DFT results

Calculations on a Ca2 O8 Ru3(110) slab (C2/m, monoclinic) (thickness t = 9.9 Å) with DFT-r2SCAN (remark: doubtful) yield a degree of spin polarisation around E$_F$ of -67.73 %.
Calculations on a Ca1 Co4 In6(001) slab (I$\bar{4}$2m, tetragonal) (thickness t = 9.5 Å) with DFT-r2SCAN (remark: doubtful) yield a degree of spin polarisation around E$_F$ of 1.09 %.